Simulation summary

Crystal  System  Functional  Remark  Result
diamond cubic silicon  C–Bi complex (C_Si–Bi_Si), charge -1, Cs but nearly C3v symmetry, local vibrational mode: the highest of 2  r²SCAN  -  isotope shift of the harmonic wavenumber (¹³C in place of ¹²C at the defect's C) -24.0 cm-1
a-In–Ga–Zn–O with cation ratio In:Ga:Zn = 2:1:1  O atom (bonded to 4 In at 2.07 to 2.39 Å), pristine, quenched model 2  r²SCAN  such values missed their lab check; a learned potential made the glass  quadrupole coupling C_Q of ¹⁷O -4.31 MHz; field-gradient asymmetry η 0.65
isolated Li atom on suspended defect-free single-layer 2H-MoS2, strained 2% biaxially in tension  -  rev-vdW-DF2 on r2SCAN+rVV10 geometries  not checked against measurements; the saddle is unconfirmed; assumes that the spin changes freely  barrier to pass through the sheet from where it lands 4.01 eV
monoclinic hafnium oxide  interstitial B atom, spin magnetic moments of 0 and 1 μB in charge states -1 and -2, respectively  DD-r2SCAN  one charge is never the lowest (negative U)  mass-weighted displacement ΔQ between the charge states (-1/-2) 3.46 amu^½ Å; largest displacement of an atom between the charge states (-1/-2) 0.41 Å
orthorhombic tantalum nickel selenide  r2SCAN-relaxed structure, a < b < c  r²SCAN  without dispersion, so weakly bound layers or chains may lie too far apart  product ρλ of resistivity and mean free path (constant mean free path, along a) 40.7 ×10⁻¹⁶ Ω m²; product ρλ of resistivity and mean free path (constant mean free path, along b) 710 ×10⁻¹⁶ Ω m²; product ρλ of resistivity and mean free path (constant mean free path, along c) 370 ×10⁻¹⁶ Ω m²; product ρλ of resistivity and mean free path (constant mean free path, from the conductivity's mean over directions) 105 ×10⁻¹⁶ Ω m²
bare C54 TiSi2(001) surface  reaction HfCl4 → HfCl3* + Cl* at a full inhibitor layer of acetylacetone (enol) (bound by Hacac → C5H7O2* + H*; 2.6 per nm²), cell footprint 1.57 nm², gas pressure set to 10 Pa  transition-state theory on rev-vdW-DF2//r2SCAN+rVV10  not checked against measurements; an unconfirmed saddle; other bonds change too; the inhibitors move aside, over an unknown barrier; the product can fall back, so it assumes a further step that takes 1 s; the slab has a lower form; with estimated vibrations  log10 of the net rate per site in s⁻¹, ignoring competing reactions (150 °C) -17.4; log10 of the net rate per site in s⁻¹, ignoring competing reactions (250 °C) -16.7; log10 of the net rate per site in s⁻¹, ignoring competing reactions (350 °C) -16.2
α-cristobalite SiO2(101) with 4.9 single silanols per nm²  band of the scissor of CH2 bonded to two C (one mode per cell) at the reacting site after the step O-H* + Ru(EtCp)(dmpd) → O-Ru(EtCp)* + Hdmpd (dmpd = 2,4-dimethylpentadienyl), 1.6 nm² cell  rev-vdW-DF2  such values missed their lab check in r2SCAN+rVV10; the product may have lower forms  harmonic wavenumber 1415 cm-1
O2 adsorbed on Rh(211)  -  detailed balance with unit sticking on optB88-vdW//rev-vdW-DF2  the same calculation in rev-vdW-DF2 missed its lab check on binding energies; some starts fell apart, so it may be short-lived  log10 of the desorption rate constant in s⁻¹ (200 °C) -6.9; log10 of the desorption rate constant in s⁻¹ (300 °C) -2.8; log10 of the desorption rate constant in s⁻¹ (400 °C) 0.0
an O vacancy with added Cl near the interface of amorphous SiO2 on amorphous InGaZnO4  1.2 Å into the amorphous InGaZnO4 from interface 2  HSE06  one site in one model; one charge is only metastable; the glass itself may hold the carrier; this method missed its lab check  transition level above valence band of amorphous InGaZnO4 (+1/0) 3.27 eV; transition level above valence band of amorphous InGaZnO4 (+1/-1) 3.20 eV; transition level above valence band of amorphous InGaZnO4 (0/-1) 3.13 eV
reaction [WO2(HPO4)(OH)(H2O)2]⁻(aq) ⇌ [WO2(HPO4)(OH)2(H2O)]²⁻(aq) + H⁺(aq)  ligand, in any protonation state: phosphate  PBE0-D3(BJ)/SMD//B3LYP-D4 with no outer waters and a literature proton hydration energy  the same calculation in ωB97M-V/SMD missed its lab check; the method's mean absolute error on like measurements is 4.1 log units  pKa at 25 °C 5.9
hydrogen-containing amorphous carbon (36 at.% H, cell formula C96H54)  one H2O molecule  transition-state theory on rev-vdW-DF2 on r2SCAN+rVV10 geometries  not checked against measurements; the glass is a bond-switching model; may hold only below about 10^3 Pa; for the intact gas, which may also react with the glass; uncertain by an order of magnitude or more; a real film may be far more permeable  log10 of the permeability in mol/(m s Pa) (dilute gas, 25 °C, median over 5 cells) -34.2
the gas-phase dissociative electron attachment e⁻ + Zr(NMe2)4 → Zr(NMe2)3⁻ + NMe2  -  r2SCAN-D4//ωB97X-D3(BJ)  not checked against measurements  thermochemical threshold energy at 0 K 3.45 eV
MoO2H + H channel of gas-phase MoO2H2 dissociation  -  PBE0-D3(BJ)//ωB97X-D3(BJ)  not checked against measurements  bond dissociation energy at 0 K 2.89 eV
Sr single atom on defective free-standing 1H-MoS2 monolayer with one missing Mo atom  -  rev-vdW-DF2 on r2SCAN+rVV10 geometries  the same calculation in r2SCAN+rVV10 missed its lab check  binding energy (at its deepest site, against the free atom, positive if bound) 4.66 eV; energy relative to the free atom (at the transition state for passing through) -3.67 eV; energy relative to an adatom on the pristine sheet (at its deepest site) -3.48 eV; energy relative to an adatom on the pristine sheet (at the transition state for passing through) -2.48 eV
glassy InGaZnO4  H atom (neighbours Zn at 1.75 Å (which has 4 O); nearest O at 2.52 and 2.56 Å) with the most spin in its sphere at interstitial H (charge 0; as H on metal; nearest metals Zn at 1.8 Å, Zn at 2.3 Å, In at 3.2 Å, Ga at 3.2 Å and In at 3.3 Å)  HSE06 on r2SCAN geometries  a learned potential made the glass; the structure isn't a minimum in HSE06; this form is never the stable one in HSE06  isotropic ¹H hyperfine coupling 1108 MHz; principal ¹H hyperfine value (smallest in size) 1105 MHz; principal ¹H hyperfine value (middle in size) 1108 MHz; principal ¹H hyperfine value (largest in size) 1111 MHz
TiN(100) (clean surface)  RuO4 adsorbed, cell footprint 1.16 nm², gas pressure set to 10 Pa  transition-state theory on optB88-vdW//r2SCAN+rVV10  not checked against measurements; the adsorbed molecule has a nearly broken bond  log10 of the equilibrium fractional coverage by the intact molecule, ignoring reactions (250 °C) 0.0